First-principles data

With ωB97M-V//PBE0-D3(BJ), we obtain for gaseous [VI4]2 (remark: a ground state's spin is unsure) an E$_{BS}$ − E$_T$ (broken-symmetry singlet vs triplet) of 0.1 kJ/mol. Calculations on benzaldehyde adsorbed on amorphous SiO2 with 4.1 OH per nm² (coverage 0.69 per nm², reacted: its O on 1 Si, 1 of its C on 1 O, inserted into a surface bond, and in the surface 1 Si-O bond opened) with ωB97M-V//r2SCAN+rVV10 (remark: the same calculation in r2SCAN+rVV10 missed its lab check; one small patch, and a learned potential made the glass; the surface is metastable, as it has a lower form; other products may be lower) yield a reactive adsorption energy from the gas (negative if exothermic) of -1.48 eV. With r2SCAN-D4/SMD//B3LYP-D4, we obtain for hydrolysis of the Si–N bond in the silicon nitride cluster model Si(OH)$_2$F-NHSiH$_3$ by water in aqueous solution (3 additional explicit water molecules, pure water, associative mechanism) (remark: this method missed its lab check) a reactant-complex free energy at 25 °C, referenced to the free reactants of 4.5 kJ/mol, a first transition-state free energy referenced to the reactants at infinite separation (silicon–oxygen bond formation, 25 °C) of 31.9 kJ/mol, a Gibbs free energy of the first intermediate (adduct) relative to the separated reactants at 25 °C of 22.8 kJ/mol, a Gibbs free energy of the second intermediate (adduct) relative to the separated reactants at 25 °C of 35.0 kJ/mol, a ΔG‡ for H transfer via TS3 measured from the separated reactants at 25 °C of 42.5 kJ/mol and a Gibbs free energy of the third intermediate (adduct) relative to the separated reactants at 25 °C of -0.9 kJ/mol. With DFT-r2SCAN, we obtain for O_i defect in amorphous In-Ga oxide, cation ratio In:Ga = 1:2 (site forming a peroxide in charge state 0, one O bonded to Ga (1.95 Å) and In (2.20 Å), the other to Ga (2.02 Å) and In (2.17 Å)) (remark: a learned potential made the glass; not checked against measurements, and a related check on crystals missed; the RPA puts such levels lower in energy; one site in one model) a transition level (0/2−) below E$_c$ of 0.85 eV.